## Bi2SnPd [Cmmm]
r2SCAN-L results
cell volume per atom: 27.9 Å^3/atom